Relaxed structures from a DFT study of a Ga vacancy near the interface of Si3N4 on the polar faces of Al0.25Ga0.75N

They can include metastable forms and reference structures, such as a clean host or a free molecule. Learned potentials proposed many of the starting structures, and made any amorphous part.

A periodic cell (Al20Ga54H21N146Si50, charge +2, net moment 1 μB), relaxed in r2SCAN:
291
Lattice="11.4786 0 0 -0.4415 11.4701 0 -0.3003 -0.2072 23.7841" pbc="T T T"
H 7.216 10.306 0
N 10.188 1.201 0.456
N 0.029 6.626 0.54
N 9.167 4.406 0.673
N 6.974 1.979 0.763
N 3.82 2.715 0.827
N 0.741 3.524 0.829
N 6.083 5.027 0.765
N 2.112 8.893 0.823
N 10.55 9.673 0.795
N 4.289 11.077 0.765
N 1.628 0.408 0.93
N 8.291 7.36 0.912
N 5.227 8.037 0.885
N 3.082 5.797 0.99
N 7.446 10.417 0.978
Ga 8.725 2.496 1.216
Al 0.395 1.676 1.324
Ga 10.122 7.858 1.324
Al 9.23 10.958 1.272
Ga 6.521 0.276 1.4
Ga 3.353 0.888 1.421
Ga 5.678 3.186 1.386
Ga 10.935 4.865 1.399
Ga 7.832 5.563 1.446
Al 4.783 6.273 1.444
Ga 1.752 7.065 1.374
Al 0.819 10.179 1.394
Ga 2.554 4.058 1.459
Ga 6.973 8.627 1.518
Ga 3.89 9.328 1.475
N 0.365 1.758 3.231
N 8.769 2.51 3.226
N 9.206 10.927 3.193
N 6.499 0.197 3.344
N 5.646 3.315 3.344
N 10.946 4.833 3.314
N 10.089 7.841 3.287
N 0.836 10.069 3.31
N 3.474 0.95 3.365
N 2.568 4.056 3.398
N 7.816 5.533 3.371
N 4.807 6.319 3.358
N 1.726 7.097 3.354
N 6.927 8.601 3.426
N 3.877 9.309 3.4
Ga 1.671 0.44 3.896
Ga 10.099 1.239 3.857
Ga 6.975 1.997 3.899
Al 3.032 5.822 3.93
Ga 10.518 9.651 3.921
Ga 7.427 10.427 3.926
Ga 3.895 2.741 3.979
Ga 0.793 3.51 3.954
Ga 9.185 4.264 3.951
Al 6.076 5.044 3.964
Ga -0.051 6.601 3.982
Ga 8.315 7.337 3.96
Al 5.199 8.075 4
Al 2.12 8.849 3.975
Ga 4.32 11.131 4.011
N 10.132 1.239 5.782
N 2.995 5.835 5.849
N 1.681 0.452 5.869
N 6.959 1.929 5.871
N 3.888 2.736 5.926
N 0.78 3.536 5.915
N 9.235 4.251 5.939
N 6.097 5.029 5.853
N -0.039 6.542 5.922
N 8.312 7.347 5.891
N 5.175 8.12 5.885
N 2.135 8.833 5.873
N 10.483 9.673 5.904
N 7.383 10.451 5.876
N 4.326 11.106 5.96
Ga 8.757 2.409 6.433
Al 6.492 0.186 6.511
Ga 0.384 1.728 6.523
Ga 5.668 3.241 6.514
Ga 2.573 4.043 6.516
Al 10.982 4.788 6.505
Ga 7.864 5.548 6.475
Ga 4.772 6.311 6.512
Al 1.707 7.082 6.478
Ga 10.092 7.864 6.543
Ga 6.968 8.644 6.473
Al 3.862 9.346 6.511
Ga 0.798 10.132 6.509
Ga 9.157 10.988 6.454
Ga 3.434 0.947 6.552
N 9.172 0.129 8.29
N 8.719 1.749 8.302
N 6.372 0.159 8.42
N 11.036 4.754 8.413
N 7.811 5.532 8.421
N 1.74 7.071 8.374
N 10.081 7.79 8.416
N 6.955 8.669 8.433
N 3.9 9.288 8.409
N 1.056 10.238 8.436
N 3.41 1.001 8.526
N 0.484 1.708 8.524
N 5.665 3.252 8.486
N 2.642 4.003 8.486
N 4.851 6.302 8.477
Ga -0.028 6.663 9.011
Ga 8.339 7.433 8.994
Al 5.231 8.085 9.02
Ga 6.91 1.877 9.085
Al 3.917 2.742 9.099
Ga 9.297 4.622 9.096
Al 6.112 5.004 9.055
Ga 3.042 5.81 9.089
Ga 2.148 8.81 9.133
Ga 7.33 10.472 9.08
Ga 4.228 11.088 9.077
Al 1.744 0.47 9.209
Ga 0.894 3.52 9.151
Ga 10.319 1.23 9.291
N 9.214 4.305 10.939
N 0 6.636 10.943
N 8.346 7.382 10.908
N 5.223 8.087 10.91
N 7.054 1.967 11.049
N 3.92 2.755 11.006
N 6.141 4.992 10.95
N 2.98 5.841 11.045
N 7.457 10.426 11.041
N 4.256 11.035 11.025
N 1.689 0.445 11.127
N 2.175 8.806 11.1
N 10.117 1.294 11.159
N 0.845 3.488 11.154
Ga 10.108 7.891 11.54
Ga 6.461 0.155 11.601
Al 8.786 2.576 11.586
Ga 5.687 3.221 11.633
Ga 11.01 4.866 11.552
Ga 7.851 5.638 11.595
Ga 4.799 6.275 11.557
Ga 6.994 8.606 11.553
Al 3.934 9.253 11.616
Ga 3.493 0.962 11.733
Al 0.405 1.713 11.748
Al 1.682 7.071 11.687
N 10.563 9.775 11.713
Ga 2.638 4.057 11.784
Ga 9.102 11.046 11.892
Ga 1 10.126 11.978
H 3.707 1.135 13.307
H 0.292 1.535 13.314
N 6.113 0.034 13.433
N 8.933 2.963 13.387
N 6.987 8.297 13.441
N 10.801 5.208 13.46
N 8.089 5.79 13.498
N 5.026 6.115 13.457
N 10.001 7.802 13.46
N 1.413 7.157 13.56
N 4.075 8.69 13.561
N 5.59 3.149 13.736
N 2.98 4.277 13.677
N 9.027 0.019 13.846
H 6.566 3.395 13.944
H -0.015 4.54 13.896
Si 9.154 4.58 13.947
N 1.633 9.841 13.864
Si 8.399 7.442 14.006
Si 5.503 7.631 14.05
H 4.274 9.627 13.953
Si -0.195 6.851 14.123
Si 4.592 4.667 14.231
H 0.462 2.671 14.314
Si 2.412 8.342 14.342
H 9.333 10.998 14.399
Si 5.625 1.361 14.464
Si 6.962 11.206 14.512
Si 8.841 1.752 14.591
N 0.558 3.42 15.015
Si 2.17 3.935 15.149
Si 0.918 10.614 15.137
N 7.266 1.408 15.17
N 1.539 0.82 15.385
N 10.686 10.659 15.536
N 9.207 4.332 15.611
N 3.362 2.776 15.73
N 8.479 7.885 15.705
N 4.666 0.494 15.774
N 10.111 1.856 15.772
N 5.702 7.667 15.759
N 6.588 10.19 15.798
N -0.377 6.809 15.869
Si 10.624 3.476 16.046
N 4.731 4.854 15.957
N 2.823 8.048 16.024
Si -0.091 0.819 16.145
Si 3.035 1.194 16.145
H 9.034 5.119 16.224
N 1.961 5.285 16.257
Si 7.046 8.603 16.304
Si 9.81 7.602 16.755
Si 4.389 7.945 16.762
N 1.293 10.032 16.77
Si 5.274 10.883 16.793
H 6.445 2.089 16.941
Si 4.563 3.37 16.86
Si 0.503 5.773 17.017
Si 3.456 5.421 17.064
Si -0.36 10.21 17.164
N 4.25 9.593 17.39
N 11.083 4.23 17.48
Si 2.517 9.174 17.47
N 5.71 2.382 17.592
H 6.818 6.051 17.691
N 2.602 1.373 17.79
N 10.302 8.928 17.799
N -0.137 0.331 17.866
N 9.403 6.447 17.942
N 6.859 0.136 18.037
N 4.074 6.718 17.964
N 7.091 8.777 18.012
N 3.499 4.022 18.056
H 2.014 0.647 18.173
H 8.741 2.157 18.521
N 0.61 6.763 18.45
Si 7.932 6.002 18.65
Si 7.377 10.372 18.741
Si 2.673 2.748 18.8
Si 10.066 3.898 18.92
Si 5.923 1.287 19.023
N 9.649 2.219 18.976
N 8.362 4.441 19.203
Si 10.569 6.527 19.231
N 2.115 8.857 19.198
Si 10.362 0.697 19.279
N 8.982 10.684 19.36
Si 10.111 9.309 19.504
Si 6.506 8.137 19.579
Si 4.283 6.294 19.688
N 4.981 -0.051 19.81
N 1.299 3.042 19.824
Si 1.61 7.281 19.805
N 10.94 4.994 19.941
N 3.815 2.317 19.979
N 5.427 4.915 20.02
N 2.571 5.871 20.133
N 7.502 6.871 20.103
N 4.899 7.937 20.135
N 6.403 2.49 20.239
N 9.9 7.783 20.177
N 6.642 9.766 20.175
Si 7.114 4.057 20.297
N 2.142 0.332 20.353
Si 1.719 10.076 20.436
Si 1.137 4.668 20.474
N -0.025 9.897 20.457
Si 3.774 0.753 20.646
Si 4.897 3.382 20.617
Si 4.784 9.747 20.659
Si 1.125 1.604 20.904
N 10.987 0.945 20.994
H -0.386 10.709 20.975
Si 8.693 7.386 21.328
N 0.705 7.379 21.422
H 0.17 8.248 21.383
N 3.136 9.888 21.528
Si 7.262 10.108 21.773
N 8.361 0.299 21.999
N 7.345 4.334 22.035
N 0.784 4.842 22.19
N 9.546 6.037 22.215
N 8.207 8.759 22.179
H 7.555 0.846 22.324
N 4.069 0.952 22.326
N 4.499 3.662 22.271
N 5.529 10.159 22.261
Si 9.801 1.265 22.361
N 1.661 2.302 22.393
N 10.107 3.048 22.368
H 5.466 6.15 22.397
Si -0.168 6.25 22.5
Si 8.955 4.413 22.685
Si 5.765 4.759 22.794
Si 4.044 10.835 22.803
Si 3.417 2.419 22.89
Si 0.363 3.357 22.888
H 4.959 7.889 23.648
H 1.882 8.666 23.584
H 10.195 9.431 23.554
H 7.937 7.3 23.684

A periodic cell (Al20Ga54H21N146Si50, charge +3), relaxed in r2SCAN:
291
Lattice="11.4786 0 0 -0.4415 11.4701 0 -0.3003 -0.2072 23.7841" pbc="T T T"
H 7.202 10.297 0.019
N 10.192 1.202 0.468
N 0.039 6.623 0.538
N 9.172 4.404 0.686
N 6.986 1.976 0.802
N 3.83 2.711 0.845
N 0.746 3.518 0.843
N 6.085 5.02 0.78
N 2.127 8.888 0.825
N 10.555 9.673 0.799
N 4.299 11.078 0.784
N 1.634 0.417 0.949
N 8.288 7.358 0.914
N 5.235 8.034 0.917
N 3.096 5.794 0.976
N 7.448 10.411 0.994
Ga 8.74 2.493 1.231
Al 0.397 1.675 1.343
Ga 10.128 7.843 1.289
Al 9.232 10.963 1.267
Ga 6.529 0.272 1.422
Ga 3.358 0.889 1.433
Ga 5.682 3.184 1.399
Ga 10.947 4.866 1.396
Ga 7.83 5.56 1.446
Ga 1.785 7.043 1.36
Al 0.84 10.18 1.374
Ga 2.571 4.082 1.459
Al 4.762 6.261 1.453
Ga 6.978 8.622 1.537
Ga 3.897 9.325 1.487
N 9.212 10.932 3.196
N 0.351 1.741 3.274
N 8.786 2.5 3.258
N 10.96 4.829 3.318
N 10.092 7.816 3.26
N 0.863 10.062 3.293
N 6.522 0.192 3.381
N 3.486 0.938 3.394
N 5.655 3.305 3.37
N 2.57 4.035 3.416
N 7.822 5.529 3.378
N 4.823 6.316 3.383
N 1.729 7.1 3.373
N 3.891 9.309 3.424
N 6.943 8.599 3.458
Ga 10.536 9.634 3.82
Ga 1.676 0.427 3.885
Ga 10.09 1.222 3.917
Ga 6.994 1.999 3.918
Ga 9.198 4.266 3.941
Al 3.037 5.812 3.899
Ga 7.454 10.422 3.941
Ga 3.897 2.735 3.984
Ga 0.798 3.502 3.954
Al 6.082 5.039 3.969
Ga -0.039 6.596 3.961
Ga 8.327 7.325 3.95
Al 5.207 8.065 4.005
Al 2.13 8.844 3.969
Ga 4.34 11.128 4.027
N 2.991 5.823 5.845
N 10.525 9.629 5.756
N 1.677 0.426 5.898
N 10.096 1.187 5.901
N 6.99 1.933 5.911
N 3.887 2.719 5.947
N 0.765 3.524 5.929
N 9.25 4.268 5.911
N 6.104 5.02 5.868
N -0.042 6.551 5.942
N 8.334 7.343 5.916
N 5.175 8.116 5.902
N 2.142 8.842 5.892
N 7.436 10.435 5.924
N 4.372 11.109 6.002
Ga 10.118 7.896 6.428
Al 6.559 0.188 6.517
Ga 3.438 0.928 6.545
Ga 0.378 1.719 6.531
Ga 8.764 2.461 6.497
Ga 5.667 3.229 6.516
Ga 2.564 4.031 6.5
Al 10.976 4.792 6.5
Ga 7.875 5.532 6.468
Ga 4.766 6.295 6.493
Al 1.719 7.077 6.458
Ga 6.964 8.627 6.463
Al 3.868 9.352 6.506
Ga 0.766 10.104 6.458
Ga 9.246 10.853 6.463
N 6.594 0.158 8.448
N 10.987 4.829 8.414
N 7.862 5.558 8.425
N 1.732 7.08 8.367
N 10.175 8.184 8.406
N 6.924 8.611 8.432
N 3.844 9.31 8.42
N 3.358 0.912 8.541
N 0.405 1.684 8.537
N 8.798 2.41 8.47
N 5.635 3.243 8.494
N 2.605 3.98 8.48
N 4.825 6.288 8.466
N 0.486 10.057 8.489
N 9.455 10.635 8.47
Ga 8.325 7.399 8.942
Ga 9.215 4.278 8.996
Al 6.113 5.013 9.023
Ga -0.028 6.657 8.97
Al 5.191 8.064 8.995
N 10.519 9.597 8.967
Ga 4.312 11.097 9.043
Al 1.61 0.372 9.146
Ga 10.134 1.118 9.098
Ga 6.993 1.964 9.077
Al 3.879 2.711 9.075
Ga 0.84 3.511 9.113
Ga 3.026 5.785 9.073
Ga 2.059 8.831 9.096
Ga 7.498 10.336 9.068
N 9.211 4.33 10.929
N 6.13 4.985 10.928
N 0.014 6.632 10.903
N 8.344 7.385 10.855
N 5.236 8.061 10.886
N 3.899 2.751 10.983
N 2.965 5.837 11.029
N 7.428 10.4 11.05
N 4.247 11.028 11.002
N 1.626 0.378 11.082
N 10.056 1.264 11.063
N 7.048 1.97 11.065
N 0.825 3.455 11.132
N 2.191 8.809 11.081
Ga 10.998 4.818 11.518
Ga 6.399 0.188 11.602
Al 8.77 2.634 11.566
Ga 5.665 3.221 11.63
Ga 7.839 5.599 11.563
Ga 4.787 6.254 11.554
Ga 10.042 7.588 11.593
Ga 6.981 8.577 11.557
Al 3.988 9.228 11.587
Ga 3.482 0.996 11.684
Al 0.343 1.68 11.684
Al 1.694 7.066 11.688
Ga 2.612 4.053 11.792
Ga 8.768 11.33 11.956
Ga 1.376 10.225 12.057
H 0.218 1.451 13.249
H 3.526 1.05 13.254
N 6.106 0.098 13.445
N 8.948 2.982 13.374
N 10.82 5.249 13.43
N 5.038 6.121 13.444
N 10.026 7.905 13.419
N 6.988 8.31 13.428
N 8.131 5.834 13.457
N 1.416 7.194 13.542
N 4.085 8.701 13.542
N 2.96 4.307 13.649
N 5.572 3.163 13.72
N 9.006 0.055 13.879
H 6.547 3.419 13.922
H 0.009 4.586 13.88
Si 9.176 4.61 13.924
H 4.286 9.633 13.944
N 1.657 9.86 13.886
Si 8.405 7.48 14.001
Si -0.18 6.888 14.122
Si 5.51 7.627 14.051
Si 4.559 4.682 14.223
H 0.455 2.668 14.3
Si 2.439 8.33 14.355
H 9.342 11.032 14.407
Si 5.618 1.414 14.516
Si 8.829 1.823 14.63
Si 6.933 11.25 14.55
N 0.555 3.433 14.975
Si 2.182 3.928 15.122
N 7.263 1.453 15.199
Si 0.912 10.639 15.159
N 1.532 0.838 15.384
N 10.678 10.674 15.528
N 9.213 4.342 15.582
N 3.387 2.764 15.694
N 8.488 7.918 15.687
N 4.663 0.495 15.781
N 10.115 1.876 15.777
N -0.384 6.834 15.849
N 5.707 7.683 15.753
N 6.579 10.207 15.802
N 4.71 4.866 15.944
Si 10.639 3.496 16.032
N 2.829 8.052 16.017
Si -0.094 0.834 16.162
Si 3.03 1.213 16.159
H 9.01 5.104 16.219
N 1.952 5.289 16.231
Si 7.047 8.622 16.309
Si 9.806 7.615 16.759
Si 4.394 7.945 16.771
N 1.283 10.022 16.76
Si 5.263 10.891 16.818
Si 4.544 3.377 16.855
H 6.453 2.125 16.974
Si 0.506 5.782 17.01
Si 3.439 5.423 17.061
Si -0.373 10.217 17.169
N 4.242 9.594 17.39
N 11.085 4.244 17.465
Si 2.512 9.177 17.484
N 5.694 2.399 17.6
H 6.816 6.057 17.686
N 2.589 1.382 17.792
N 10.288 8.939 17.798
N -0.143 0.336 17.865
N 9.399 6.448 17.927
N 6.845 0.146 18.045
N 3.479 4.029 18.048
N 4.065 6.721 17.96
N 7.089 8.789 18.012
H 2.057 0.635 18.214
N 0.607 6.78 18.431
H 8.709 2.171 18.608
Si 7.928 6.006 18.651
Si 2.675 2.755 18.807
Si 7.37 10.385 18.752
Si 10.066 3.906 18.917
Si 5.899 1.302 19.037
N 9.657 2.228 18.969
N 8.36 4.445 19.2
Si 10.57 6.531 19.223
N 2.11 8.863 19.2
Si 10.361 0.705 19.291
N 8.979 10.693 19.361
Si 10.104 9.314 19.514
Si 6.504 8.14 19.585
Si 4.279 6.291 19.693
N 4.975 -0.057 19.817
N 1.305 3.042 19.833
Si 1.605 7.282 19.806
N 10.942 5 19.928
N 3.837 2.308 19.965
N 5.424 4.916 20.025
N 2.564 5.874 20.127
N 7.5 6.873 20.101
N 4.895 7.938 20.131
N 6.412 2.493 20.247
N 9.897 7.782 20.168
N 6.641 9.767 20.181
Si 7.113 4.066 20.305
N 2.142 0.334 20.362
Si 1.717 10.079 20.45
Si 1.133 4.668 20.478
N -0.03 9.903 20.458
Si 4.901 3.383 20.627
Si 3.773 0.751 20.659
Si 4.78 9.745 20.671
Si 1.128 1.607 20.917
N 10.988 0.948 21
H -0.388 10.718 20.974
Si 8.696 7.383 21.329
N 0.702 7.379 21.415
H 0.16 8.243 21.378
N 3.134 9.887 21.54
Si 7.263 10.106 21.783
N 8.364 0.297 22.009
N 7.345 4.34 22.044
N 0.779 4.837 22.188
N 9.547 6.038 22.218
N 8.212 8.758 22.18
H 7.555 0.849 22.317
N 4.071 0.951 22.337
N 4.501 3.657 22.278
N 5.53 10.156 22.271
Si 9.802 1.269 22.371
N 1.667 2.302 22.404
N 10.107 3.047 22.379
H 5.463 6.152 22.413
Si -0.163 6.245 22.498
Si 8.956 4.413 22.692
Si 5.76 4.76 22.807
Si 4.046 10.835 22.816
Si 3.42 2.419 22.906
Si 0.369 3.357 22.9
H 1.915 8.652 23.588
H 10.199 9.44 23.558
H 7.913 7.3 23.686
H 4.965 7.88 23.679

A periodic cell (Al20Ga54H21N146Si50, charge +4, net moment 1 μB), relaxed in r2SCAN:
291
Lattice="11.4786 0 0 -0.4415 11.4701 0 -0.3003 -0.2072 23.7841" pbc="T T T"
H 7.196 10.298 0.015
N 10.193 1.202 0.464
N 0.036 6.625 0.535
N 9.171 4.403 0.683
N 6.984 1.976 0.791
N 3.829 2.712 0.84
N 0.743 3.52 0.841
N 6.083 5.021 0.773
N 2.128 8.89 0.815
N 10.554 9.675 0.791
N 4.298 11.079 0.78
N 8.284 7.358 0.911
N 5.233 8.036 0.907
N 1.636 0.423 0.964
N 3.086 5.794 1.008
N 7.446 10.412 0.989
Ga 8.736 2.492 1.234
Al 0.382 1.684 1.348
Ga 10.119 7.846 1.291
Al 9.228 10.963 1.266
Ga 6.531 0.274 1.424
Ga 3.374 0.892 1.44
Ga 5.686 3.184 1.4
Ga 10.94 4.866 1.4
Ga 7.83 5.56 1.446
Ga 1.76 7.062 1.37
Al 0.834 10.171 1.372
Ga 2.559 4.055 1.467
Al 4.785 6.268 1.453
Ga 6.978 8.626 1.538
Ga 3.899 9.328 1.487
N 9.21 10.932 3.191
N 0.353 1.739 3.27
N 8.786 2.5 3.254
N 10.959 4.83 3.316
N 10.091 7.818 3.257
N 0.863 10.066 3.283
N 6.521 0.194 3.378
N 3.482 0.939 3.39
N 5.654 3.304 3.365
N 2.57 4.043 3.411
N 7.819 5.53 3.375
N 4.814 6.314 3.373
N 1.731 7.099 3.363
N 3.89 9.31 3.419
N 6.94 8.599 3.454
Ga 10.533 9.636 3.822
Ga 1.676 0.428 3.901
Ga 10.087 1.221 3.92
Ga 6.995 1.999 3.924
Ga 9.195 4.266 3.945
Al 3.036 5.814 3.921
Ga 7.453 10.423 3.944
Ga 3.9 2.736 3.988
Ga 0.794 3.503 3.959
Al 6.082 5.037 3.97
Ga -0.044 6.596 3.964
Ga 8.325 7.326 3.953
Al 5.205 8.068 4.006
Al 2.131 8.849 3.97
Ga 4.342 11.13 4.03
N 2.989 5.825 5.849
N 10.525 9.63 5.754
N 1.677 0.426 5.899
N 10.095 1.188 5.897
N 6.989 1.934 5.91
N 3.885 2.721 5.943
N 0.766 3.525 5.926
N 9.248 4.269 5.909
N 6.101 5.022 5.864
N -0.041 6.552 5.937
N 8.334 7.344 5.914
N 5.173 8.115 5.898
N 2.141 8.841 5.887
N 7.435 10.435 5.921
N 4.37 11.11 5.999
Ga 10.117 7.898 6.431
Al 6.558 0.188 6.52
Ga 0.376 1.719 6.536
Ga 8.763 2.462 6.501
Ga 5.667 3.231 6.52
Ga 2.563 4.03 6.509
Al 10.974 4.793 6.501
Ga 7.874 5.533 6.471
Ga 4.767 6.297 6.501
Al 1.717 7.08 6.466
Ga 6.963 8.628 6.466
Al 3.867 9.352 6.509
Ga 0.765 10.104 6.465
Ga 9.245 10.854 6.466
Ga 3.438 0.928 6.55
N 6.593 0.159 8.448
N 10.986 4.831 8.412
N 7.861 5.558 8.424
N 1.731 7.081 8.369
N 10.175 8.186 8.406
N 6.923 8.611 8.431
N 3.843 9.31 8.419
N 3.358 0.913 8.54
N 0.404 1.685 8.536
N 8.797 2.411 8.469
N 5.634 3.243 8.493
N 2.604 3.98 8.481
N 4.824 6.289 8.468
N 0.486 10.058 8.489
N 9.455 10.635 8.469
Ga 8.323 7.4 8.945
Ga 9.215 4.279 8.998
Al 6.113 5.013 9.026
Ga -0.029 6.657 8.974
Al 5.191 8.065 8.999
N 10.517 9.598 8.965
Ga 4.311 11.097 9.046
Al 1.61 0.373 9.149
Ga 10.133 1.119 9.101
Ga 6.992 1.964 9.079
Al 3.879 2.712 9.079
Ga 0.839 3.512 9.117
Ga 3.026 5.786 9.077
Ga 2.059 8.832 9.1
Ga 7.497 10.336 9.07
N 9.211 4.33 10.93
N 6.13 4.984 10.929
N 0.014 6.632 10.905
N 8.343 7.385 10.857
N 5.236 8.061 10.888
N 3.899 2.752 10.985
N 2.965 5.836 11.03
N 7.427 10.4 11.05
N 4.245 11.028 11.004
N 1.626 0.379 11.084
N 10.057 1.265 11.063
N 7.047 1.969 11.066
N 0.825 3.455 11.132
N 2.192 8.809 11.082
Ga 10.997 4.817 11.519
Ga 6.398 0.188 11.601
Al 8.769 2.635 11.568
Ga 5.665 3.221 11.631
Ga 7.839 5.599 11.563
Ga 4.787 6.254 11.555
Ga 10.041 7.588 11.595
Ga 6.981 8.578 11.559
Al 3.988 9.228 11.589
Ga 3.482 0.997 11.688
Al 0.343 1.681 11.687
Al 1.695 7.066 11.69
Ga 2.611 4.053 11.793
Ga 8.767 11.331 11.954
Ga 1.376 10.226 12.055
H 3.529 1.053 13.258
H 0.219 1.456 13.252
N 6.104 0.095 13.445
N 8.948 2.981 13.376
N 10.82 5.248 13.432
N 5.038 6.12 13.445
N 10.027 7.904 13.421
N 6.989 8.31 13.431
N 8.131 5.833 13.458
N 1.417 7.193 13.544
N 4.086 8.699 13.544
N 5.572 3.162 13.721
N 2.96 4.305 13.651
N 9.005 0.056 13.877
H 6.547 3.418 13.923
H 0.01 4.586 13.88
Si 9.175 4.61 13.925
H 4.288 9.633 13.944
N 1.659 9.861 13.885
Si 8.406 7.478 13.999
Si -0.179 6.886 14.12
Si 5.511 7.626 14.051
Si 4.56 4.68 14.222
H 0.45 2.671 14.301
Si 2.441 8.33 14.353
H 9.34 11.03 14.403
Si 5.618 1.413 14.512
Si 6.933 11.249 14.548
Si 8.827 1.822 14.63
N 0.554 3.431 14.982
Si 2.182 3.925 15.121
N 7.261 1.451 15.2
Si 0.913 10.64 15.154
N 1.532 0.838 15.385
N 10.678 10.674 15.526
N 9.213 4.344 15.584
N 3.386 2.765 15.7
N 8.49 7.913 15.69
N 4.663 0.496 15.782
N 10.111 1.876 15.783
N 5.709 7.68 15.755
N 6.581 10.207 15.802
N 4.713 4.866 15.946
N -0.382 6.832 15.851
Si 10.636 3.495 16.034
N 2.83 8.051 16.018
Si -0.095 0.835 16.158
Si 3.03 1.212 16.158
H 9.008 5.11 16.215
N 1.954 5.286 16.233
Si 7.049 8.621 16.304
Si 9.809 7.613 16.756
Si 4.396 7.945 16.769
N 1.283 10.024 16.758
Si 5.262 10.89 16.811
Si 4.546 3.377 16.854
H 6.452 2.122 16.971
Si 0.508 5.779 17.003
Si 3.442 5.423 17.058
Si -0.371 10.217 17.162
N 4.246 9.593 17.391
N 11.083 4.245 17.469
Si 2.516 9.179 17.474
N 5.696 2.398 17.602
H 6.817 6.058 17.693
N 2.588 1.38 17.794
N 10.292 8.938 17.798
N -0.143 0.333 17.865
N 9.404 6.455 17.938
N 6.846 0.145 18.043
N 4.065 6.721 17.961
N 7.096 8.789 18.01
N 3.483 4.031 18.053
H 2.043 0.638 18.207
N 0.612 6.774 18.431
H 8.729 2.166 18.564
Si 7.934 6.001 18.649
Si 7.371 10.387 18.747
Si 2.675 2.753 18.803
Si 10.071 3.902 18.919
Si 5.902 1.299 19.032
N 9.656 2.226 18.976
N 8.367 4.445 19.206
Si 10.582 6.524 19.223
N 2.112 8.863 19.196
Si 10.363 0.705 19.288
N 8.979 10.693 19.362
Si 10.103 9.324 19.5
Si 6.509 8.148 19.576
Si 4.285 6.29 19.687
N 4.977 -0.061 19.819
N 1.309 3.04 19.839
Si 1.613 7.282 19.79
N 10.95 4.997 19.935
N 3.835 2.308 19.966
N 5.434 4.918 20.025
N 2.57 5.877 20.135
N 7.519 6.889 20.1
N 4.905 7.934 20.13
N 6.41 2.49 20.247
N 9.896 7.784 20.172
N 6.645 9.771 20.18
Si 7.119 4.056 20.303
N 2.141 0.328 20.363
Si 1.721 10.075 20.445
Si 1.146 4.666 20.481
N -0.031 9.895 20.46
Si 4.9 3.384 20.621
Si 3.775 0.751 20.654
Si 4.784 9.744 20.667
Si 1.127 1.602 20.915
N 10.988 0.942 21.001
H -0.395 10.702 20.988
Si 8.695 7.384 21.346
N 0.678 7.373 21.396
H 0.162 8.253 21.379
N 3.134 9.878 21.541
Si 7.264 10.112 21.781
N 8.363 0.299 22.009
N 7.346 4.338 22.041
N 0.787 4.838 22.195
N 9.547 6.035 22.219
N 8.216 8.763 22.185
H 7.554 0.85 22.324
N 4.069 0.947 22.334
N 4.497 3.66 22.274
N 5.532 10.154 22.269
Si 9.802 1.267 22.368
N 1.662 2.293 22.409
N 10.109 3.048 22.375
H 5.461 6.151 22.409
Si -0.169 6.24 22.5
Si 8.954 4.409 22.693
Si 5.762 4.758 22.801
Si 4.048 10.833 22.814
Si 3.422 2.416 22.901
Si 0.365 3.354 22.898
H 1.919 8.653 23.578
H 10.189 9.438 23.55
H 7.906 7.3 23.684
H 4.969 7.889 23.67
